Crystal & System & Theory & Remark & Result \\
\hline
substitutional Nb on the Te site in freestanding 2H-MoTe2 monolayer & - & hybrid DFT (HSE06) & such sites, shapes and spins missed their lab check & total spin magnetization for charge state -1 0.0 μB; separation between the Nb atom and its closest neighbour, Mo, for q = -1 2.49 Å; Bader charge of the Nb atom in charge state -1 0.85 e; total spin magnetization for charge state -2 1 μB; separation between the Nb atom and its closest neighbour, Mo, for q = -2 2.51 Å; Bader charge of the Nb atom in charge state -2 0.83 e \\
one Br atom on free-standing graphene with a divacancy rebuilt as three pentagons and three heptagons & at the transition state for passing through & HSE06-D3(BJ) on r²SCAN+rVV10 geometries & bonds of the sheet break open & net spin magnetisation 1 μB \\
near-interface H interstitial in HfO2/Ge(001) & 1.4 Å into the amorphous HfO2 from interface 2, the lower (001) face of Ge against HfO2, bonded to 1 O at charge +1, bonded to 2 Hf at charge -1 & hybrid DFT (HSE06) & one site in one model; its depth differs with its charge & net magnetic moment (spin only) in charge state -1 0.00 μB; nearest-neighbor distance of the H atom, to Hf, charge state -1 1.995 Å; IAO atomic charge of H for the defect in charge state -1 -0.34 e \\
Ga on As's site near the interface of Al2O3 on cation-terminated In0.5Ga0.5As(001) & 5.0 Å into the In0.5Ga0.5As from interface 1, the upper cation-terminated (001) face of In0.5Ga0.5As against Al2O3, at a site bonded to 2 Ga + 2 In & hybrid DFT (HSE06) & one site in one model & net magnetic moment (spin only) in charge state -2 0.00 μB; shortest bond distance from the Ga atom, to a neighboring Ga, charge state -2 2.394 Å; IAO atomic charge of Ga for the defect in charge state -2 -0.46 e \\
O vacancy near the interface of monoclinic-phase ZrO2(001) on an amorphous SiO2 layer & d = 0.6 Å from interface 2 into a-SiO2, first shell 1 Si / 1 Zr & hybrid DFT (HSE06) & one site in one model & net magnetic moment (spin only) in charge state -2 0.00 μB; shortest Si–Zr separation across the vacancy, charge state -2 2.79 Å \\
N vacancy close to the GaN(1-100)/SiO2 interface & 4.4 Å into the GaN from interface 1, site bonded to 4 Ga & hybrid DFT (HSE06) & one site in one model & net magnetic moment (spin only) in charge state +2 1 μB; shortest Ga–Ga internuclear distance across the vacancy with defect charge q = +2 3.53 Å; maximum Hirshfeld spin moment on a single atom (Ga), charge state +2 0.15 μB \\
an O vacancy with added H near the interface of amorphous HfO2 on amorphous SiO2 & 1.5 Å into the amorphous SiO2 from interface 1 & hybrid DFT (HSE06) & one site in one model & net magnetic moment (spin only) in charge state +1 0.00 μB; nearest-neighbor distance of the H atom, to Si, charge state +1 1.495 Å; IAO atomic charge of H for the defect in charge state +1 -0.18 e \\
interfacial N dangling bond backed by three Ga, with F added, in Al2O3/GaN(0001) & 1.2 Å from the Al2O3/N-face GaN(000-1) interface (interface 2), on the GaN side & hybrid DFT (HSE06) & one site in one model & net magnetic moment (spin only) in charge state 0 0.00 μB; nearest-neighbor distance of the F atom, to N, charge state 0 1.443 Å; IAO atomic charge of F for the defect in charge state 0 -0.21 e \\
extra O atom at an interstitial site near the amorphous Al2O3/amorphous In3GaZn2O8 interface & 2.2 Å into the amorphous Al2O3 layer from interface #1, charge-+2 geometry bonded to 1 Al + 1 In + 1 O, charge--2 geometry bonded to 2 Al + 1 In & hybrid DFT (HSE06) & one site in one model & net magnetic moment (spin only) in charge state -1 1 μB; nearest-neighbor distance of the O atom, to Al, charge state -1 1.753 Å; IAO atomic charge of O for the defect in charge state -1 -0.80 e; maximum Hirshfeld spin moment on a single atom (O), charge state -1 0.68 μB \\
a regular O atom (as a self-trapping site) near the interface of SiO2 on Si3N4 & 2.5 Å into the amorphous SiO2 from interface 1, at a site bonded to 2 Si & hybrid DFT (HSE06) & one site in one model & net magnetic moment (spin only) in charge state 0 0.00 μB \\
one nitrogen atom on free-standing monolayer hexagonal BN with a six-atom pore (one missing hexagon) & at its landing site & RPBE-D3(0) on r²SCAN+rVV10 geometries & - & net spin magnetisation 1 μB \\
intralayer Mo interstitial in free-standing monolayer 2H-WS2 & - & hybrid DFT (HSE06) & the same atoms are lower as another defect; such sites, shapes and spins missed their lab check & total spin magnetization for charge state -1 1 μB; separation between the Mo atom and its closest neighbour, W, for q = -1 2.24 Å; Bader charge of the Mo atom in charge state -1 0.90 e \\
near-interface C_O plus F in an a-SiO2/a-InGaZnO4 stack & at a depth of 1.7 Å in amorphous InGaZnO4 from interface 1 & hybrid DFT (HSE06) & one site in one model & net magnetic moment (spin only) in charge state +5 0.00 μB \\
near-interface H interstitial in SiO2/Ge(001) & 7.2 Å from interface 2 into the Ge, q = +1: bonded to 2 Ge, q = -1: bonded to 1 Ge & hybrid DFT (HSE06) & one site in one model & net magnetic moment (spin only) in charge state 0 1 μB; nearest-neighbor distance of the H atom, to Ge, charge state 0 1.680 Å; IAO atomic charge of H for the defect in charge state 0 -0.07 e; maximum Hirshfeld spin moment on a single atom (Ge), charge state 0 0.23 μB \\
one O atom on free-standing graphene with a four-atom hole (one C and its three neighbours) whose 6 rim atoms each carry one H & activated complex for permeation & r²SCAN+rVV10 & - & net spin magnetisation 0.00 μB \\
free-standing monolayer 1H-MoS2 with a vacancy of one Mo and all its six S neighbours & periodic sheet of 74 atoms per cell & rev-vdW-DF2 on r²SCAN+rVV10 geometries & - & net spin magnetisation 6 μB \\
V_As near the HfO2/GaAs(001) interface (Ga-terminated GaAs) & GaAs side of interface 1 (upper cation-terminated (001) face, against HfO2), 4.7 Å deep, coordinated by 4 Ga & hybrid DFT (HSE06) & one site in one model & net magnetic moment (spin only) in charge state 0 1 μB; shortest Ga–Ga internuclear distance across the vacancy with defect charge q = 0 2.82 Å; maximum Hirshfeld spin moment on a single atom (Ga), charge state 0 0.35 μB \\
O vacancy with 2 N in place of 2 O beside it near the interface of amorphous Al2O3 on β-Ga2O3(-201) & at a depth of 1.1 Å in amorphous Al2O3 from interface 1 & hybrid DFT (HSE06) & one site in one model; the defect moves or rebonds away from this site & net magnetic moment (spin only) in charge state +1 1 μB; maximum Hirshfeld spin moment on a single atom (N), charge state +1 0.52 μB \\
Sn_Zn point defect close to the interface of amorphous Al2O3 on amorphous InGaZn4O7 & distance to interface 2 = 0.3 Å, in a-Al2O3, O coordination number 3 & hybrid DFT (HSE06) & one site in one model & net magnetic moment (spin only) in charge state +1 1 μB; nearest-neighbor distance of the Sn atom, to O, charge state +1 2.091 Å; IAO atomic charge of Sn for the defect in charge state +1 1.40 e; maximum Hirshfeld spin moment on a single atom (Sn), charge state +1 0.42 μB \\
(V_O + F) near the interface of β-Ga2O3(-201) with overlying amorphous SiO2 & 1.0 Å on the β-Ga2O3 side of interface 1 & hybrid DFT (HSE06) & one site in one model & net magnetic moment (spin only) in charge state -1 0.00 μB; nearest-neighbor distance of the F atom, to Ga, charge state -1 1.896 Å; IAO atomic charge of F for the defect in charge state -1 -0.45 e \\
interstitial H near the interface of SiO2 on relaxed Si0.25Ge0.75(001) & on the amorphous SiO2 side of interface 2 at 1.0 Å, 1 Ge + 1 Si neighbours in the +1 state and 1 Si in the -1 state & hybrid DFT (HSE06) & one site in one model & net magnetic moment (spin only) in charge state 0 1 μB; nearest-neighbor distance of the H atom, to Si, charge state 0 1.457 Å; IAO atomic charge of H for the defect in charge state 0 -0.17 e; maximum Hirshfeld spin moment on a single atom (Ge), charge state 0 0.39 μB \\
Si-site Hf near the boundary between SiO2 and polar-face 4H-SiC & 2.5 Å into the amorphous SiO2 from interface 2, the C face, (000-1), of 4H-SiC against SiO2, at a site bonded to 1 C + 3 O & hybrid DFT (HSE06) & one site in one model; its rebonding leaves an atom further out short of a bond & net magnetic moment (spin only) in charge state +1 1 μB; nearest-neighbor distance of the Hf atom, to O, charge state +1 1.896 Å; IAO atomic charge of Hf for the defect in charge state +1 1.68 e; maximum Hirshfeld spin moment on a single atom (C), charge state +1 0.58 μB \\
V_As near the Al0.25Ga0.75As/GaAs(001) interface, with the Al0.25Ga0.75As pseudomorphic & 3.5 Å into the GaAs from interface 1, site bonded to 4 Ga & hybrid DFT (HSE06) & one site in one model & net magnetic moment (spin only) in charge state +2 1 μB; shortest Ga–Ga internuclear distance across the vacancy with defect charge q = +2 4.24 Å; maximum Hirshfeld spin moment on a single atom (Ga), charge state +2 0.21 μB \\
extra H atom at an interstitial site near the amorphous La2O3/amorphous SiO2 interface & host a-SiO2, depth from interface 1: 4.2 Å, bonded neighbors: 1 O at q = +1, 1 Si at q = -1 & hybrid DFT (HSE06) & one site in one model & net magnetic moment (spin only) in charge state 0 1 μB; IAO atomic charge of H for the defect in charge state 0 0.01 e; maximum Hirshfeld spin moment on a single atom (H), charge state 0 0.91 μB \\